Simulation summary

When Si on As's site next to Zn on Ga's site in zinc-blende GaAs [F-43m] (charge -1, spin 1/2, about C3v symmetry, nucleus: As with 4 Ga at 2.45 to 2.48 Å, 3.95 Å from the atom with the most spin, mean of 3 alike) is calculated with PBEsol on HSE06 geometries (remark: the isotropic part lacks core polarization; in a test radical the isotropic part was over 25% off the all-electron value), the isotropic ⁷⁵As hyperfine coupling a is 28.4 MHz and the axial ⁷⁵As hyperfine coupling b (A∥ = a + 2b) is 15.1 MHz.